- FeSi-type ruthenium monosilicide (P2_13, no. 198), (001) plane strained biaxially by +3%: PET-MAD-S 1.6 (machine-learned potential) E_strained − E_unstrained 14.97 meV per atom, average in-plane normal stress (+ tensile, − compressive) 6.128 GPa
- monoclinic HfZr2TiSi4 (Pm, no. 6), uniaxial ε_[001] = +2%, ε⊥ = 0: PET-OMat-S (machine-learned potential) E_strained − E_unstrained 6.021 meV per atom, axial stress under uniaxial loading (tensile positive) 5.537 GPa
- tetragonal PbSnO2 (P4mm, no. 99), +0.5% uniaxial deformation along [110]: DFT (LDA) E_strained − E_unstrained 0.197 meV per atom, axial stress under uniaxial loading (tensile positive) 0.696 GPa
- monoclinic FeCr2S2Se2 (C2/m, no. 12), (001) plane strained biaxially by -0.8%: MACE-MPA-0 (machine-learned potential) E_strained − E_unstrained 0.687 meV per atom, average in-plane normal stress (+ tensile, − compressive) -0.759 GPa
- K2NiF4-type distrontium stannate (I4/mmm, no. 139), (001) plane strained biaxially by -0.5%: rigid-ion Morse (force field) E_strained − E_unstrained 0.549 meV per atom, average in-plane normal stress (+ tensile, − compressive) -1.185 GPa
- ZnAs (Pbca), -1.2% uniaxial strain along [010]: DFT-PBE E_strained − E_unstrained 1.050 meV per atom, axial stress under uniaxial loading (tensile positive) -1.249 GPa
- cubic titanium(II) hydride, (110) plane strained biaxially by -0.75%: PET-OMat-S (machine-learned potential) E_strained − E_unstrained 0.204 meV per atom, average in-plane normal stress (+ tensile, − compressive) -0.420 GPa
- monoclinic SnSi3CGe3 (Cm, no. 8), (001) plane strained biaxially by +1.5%: PET-MAD-S 1.6 (machine-learned potential) E_strained − E_unstrained 4.517 meV per atom, average in-plane normal stress (+ tensile, − compressive) 2.437 GPa
- tetragonal TaO2F (tantalum dioxide fluoride) (P4_2/mmc, no. 131), (100) plane strained biaxially by -0.8%: PET-MAD-S 1.6 (machine-learned potential) E_strained − E_unstrained 3.521 meV per atom, average in-plane normal stress (+ tensile, − compressive) -4.784 GPa
- orthorhombic LiAuO (Fddd, no. 70), -0.75% uniaxial deformation along [100]: optB88-vdW (remark: doubtful: it relaxed to a cell whose proportions differ from the given one's by over 8%) E_strained − E_unstrained 0.212 meV per atom, axial stress under uniaxial loading (tensile positive) -0.666 GPa
- FeCoTe2 (Imm2), -1.2% biaxial strain in the (001) plane: PET-OMat-S (machine-learned potential) E_strained − E_unstrained 2.000 meV per atom, average in-plane normal stress (+ tensile, − compressive) -1.580 GPa
- orthorhombic BaZnOS (barium zinc oxysulfide) (Cmcm, no. 63), uniaxial ε_[100] = -3%, ε⊥ = 0: MACE-MPA-0 (machine-learned potential) E_strained − E_unstrained 7.023 meV per atom, axial stress under uniaxial loading (tensile positive) -3.799 GPa
- Ti2Cr2AlN3 (P63mc), -4.5% biaxial strain in the (0001) plane, other dimensions held: MACE-MPA-0 (machine-learned potential) E_strained − E_unstrained 67.11 meV per atom, average in-plane normal stress (+ tensile, − compressive) -26.16 GPa
- Zr7P4O8 (P-1), +1.5% uniaxial strain along [010]: SevenNet-0 (machine-learned potential) E_strained − E_unstrained 0.603 meV per atom, axial stress under uniaxial loading (tensile positive) 0.787 GPa
- zinc-blende indium monoarsenide (F-43m, no. 216), (111) plane strained biaxially by +2.4%: DFT-PBE E_strained − E_unstrained 9.764 meV per atom, average in-plane normal stress (+ tensile, − compressive) 2.328 GPa
- β-copper monochloride, (0001) plane strained biaxially by +1%: PET-OMat-S (machine-learned potential) E_strained − E_unstrained 0.704 meV per atom, average in-plane normal stress (+ tensile, − compressive) 0.597 GPa
- rhombohedral Hf2Zr3CN4 (R-3m, no. 166), ε_biax = +1% in the (0001) plane, all other strains zero: PET-MAD-S 1.6 (machine-learned potential) E_strained − E_unstrained 3.698 meV per atom, average in-plane normal stress (+ tensile, − compressive) 4.801 GPa
- NbMo (Cmmm), -3% biaxial strain in the (001) plane, other dimensions held: MACE-MPA-0 (machine-learned potential) E_strained − E_unstrained 58.29 meV per atom, average in-plane normal stress (+ tensile, − compressive) -20.59 GPa
- orthorhombic Pb2ZrTiO6 (lead zirconate titanate 50/50) (Pmm2, no. 25), -1.5% uniaxial deformation along [010]: SevenNet-0 (machine-learned potential) E_strained − E_unstrained 1.205 meV per atom, axial stress under uniaxial loading (tensile positive) -1.721 GPa
- rhombohedral Ti4NbN5 (R-3m, no. 166), +3% uniaxial deformation along [0001]: GFN1-xTB (tight binding) E_strained − E_unstrained 6.434 meV per atom, axial stress under uniaxial loading (tensile positive) 7.498 GPa
- In2AsSb (P3m1), -1.5% uniaxial strain along [0001]: DFT-PBE E_strained − E_unstrained 2.064 meV per atom, axial stress under uniaxial loading (tensile positive) -1.179 GPa
- tetragonal SnF4 (stannic fluoride) (I4/mmm, no. 139), ε_biax = +1.6% in the (001) plane, all other strains zero: rev-vdW-DF2 E_strained − E_unstrained 4.386 meV per atom, average in-plane normal stress (+ tensile, − compressive) 4.035 GPa
- orthorhombic In4GaSb5 (Imm2, no. 44), -1.2% uniaxial deformation along [001]: PET-OMAD-S (machine-learned potential) E_strained − E_unstrained 0.592 meV per atom, axial stress under uniaxial loading (tensile positive) -0.446 GPa
- SnPtSe4, atomically thin sheet, biaxial in-plane strain ε = -1.2%: DFT-PBE E_strained − E_unstrained 3.272 meV per atom, mean in-plane stress (σxx + σyy)/2 (negative in compression) -1.052 N/m
- cubic NaBaZrBiO6 (F-43m, no. 216), ε_biax = +1% in the (001) plane, all other strains zero: DFT-PBEsol E_strained − E_unstrained 2.820 meV per atom, average in-plane normal stress (+ tensile, − compressive) 3.448 GPa
- monoclinic HfTiO4 (hafnium titanate) (Pc, no. 7), (001) plane strained biaxially by +0.5%: DFT-PBE E_strained − E_unstrained 0.440 meV per atom, average in-plane normal stress (+ tensile, − compressive) 1.515 GPa
- monoclinic PdAu4 (C2/m, no. 12), (010) plane strained biaxially by -1.5%: EAM (force field) E_strained − E_unstrained 4.203 meV per atom, average in-plane normal stress (+ tensile, − compressive) -2.686 GPa
- orthorhombic PdSeS (Pca2_1, no. 29), (010) plane strained biaxially by -1.5%: rev-vdW-DF2 (remark: doubtful) E_strained − E_unstrained 3.408 meV per atom
- defect chalcopyrite cadmium selenogallate, (110) plane strained biaxially by -1%: SevenNet-l3i5+D3(BJ) (machine-learned potential) E_strained − E_unstrained 1.112 meV per atom, average in-plane normal stress (+ tensile, − compressive) -0.698 GPa
- orthorhombic WMo3Te8 (Pmm2, no. 25), (010) plane strained biaxially by -2%: rVV10 E_strained − E_unstrained 9.469 meV per atom, average in-plane normal stress (+ tensile, − compressive) -2.937 GPa
- hexagonal ZrN (zirconium(III) nitride) (P6_3/mmc, no. 194), uniaxial ε_[1-100] = -3%, ε⊥ = 0: SevenNet-l3i5 (machine-learned potential) E_strained − E_unstrained 15.30 meV per atom, axial stress under uniaxial loading (tensile positive) -13.62 GPa
- trigonal CsAg3O2 (P-3m1, no. 164), ε_biax = +1.6% in the (0001) plane, all other strains zero: PET-OMat-S (machine-learned potential) E_strained − E_unstrained 1.915 meV per atom, average in-plane normal stress (+ tensile, − compressive) 0.651 GPa